Simulation summary

According to DFT (r2SCAN), Si substituting for Al (site 4 of 6) in Al6P3AsSb2 (P3m1) (1 in 18) (remark: doubtful) has a net spin magnetization integrated over the cell of 0.333 Bohr magnetons and a max. atomic spin moment ms of 0.012 Bohr magnetons. According to BEEF-vdW, neutral Va_Se in rocksalt lead selenide (Fm3̄m) (32-atom cell) (remark: doubtful) has a net spin magnetization integrated over the cell of 0.155 Bohr magnetons and a max. atomic spin moment ms of 0.007 Bohr magnetons.